Computed values

Co2Ta3 (#139) by DFT-PBEsol (remark: without LO-TO splitting) -> highest-frequency Γ mode without LO–TO splitting 222 cm⁻¹
HfCuScSe4 (#74) by DFT-r2SCAN -> E_form -1.43 eV atom⁻¹
Sr2AuAsO6 (C2/m), +1.5% biaxial strain in the (010) plane, other dimensions held by DFT-r2SCAN -> calculated energy gap 1.85 eV
Ti3N4 (Pnma) by DFT-HSE06 -> calculated energy gap 0.94 eV [lab value: Ti3N4 (phase not stated): optical gap 0.93 eV]